Calculated properties

Formula  Space group  Case  Theory  Remark  Result
trigonal Al3 Ni2  P-3m1, #164  platinum diffusion by exchange with a vacancy, Al-site species + V_Al pair, chemical-potential range cut off by elemental precipitation or spontaneous vacancies, stability against other compounds not imposed  RPBE on r²SCAN geometries  the same calculation in r2SCAN missed its lab check; an upper bound; diffusion in real samples may be far faster  Ea for diffusion, equilibrium cv, Ni-rich 2.66 eV; Ea for diffusion, equilibrium cv, Al-rich 3.65 eV
hexagonal HfB2 (hafnium diboride)  P6/mmm, #191  titanium diffusion by exchange with a vacancy, Hf-site species + V_Hf pair, chemical-potential range cut off by elemental precipitation or spontaneous vacancies, stability against other compounds not imposed  RPBE on r²SCAN geometries  the same calculation in r2SCAN missed its lab check; may not be converged with the cell's size; diffusion in real samples may be far faster  Ea for diffusion, equilibrium cv, Hf-rich 10.35 eV; Ea for diffusion, equilibrium cv, B-rich 7.42 eV
hexagonal Ti3SiC2 (titanium carbosilicide)  P63/mmc, #194  silver diffusion by exchange with a vacancy, occupying the Si lattice site, associated with a missing Si atom  PBEsol on r²SCAN geometries  the same calculation in r2SCAN missed its lab check; diffusion in real samples may be far faster  equilibrium-vacancy diffusion activation energy with μ_Si set to bulk Si 3.20 eV
Pd2Si  P-62m  Ge migration by the vacancy mechanism, on Pd's site, paired with a vacancy of Pd, rich limits set by the pure elements or spontaneous vacancies, ignoring other compounds  RPBE on r²SCAN geometries  the same calculation in r2SCAN missed its lab check; diffusion in real samples may be far faster  Ea for diffusion, equilibrium cv, Pd-rich 2.02 eV; Ea for diffusion, equilibrium cv, Si-rich 1.03 eV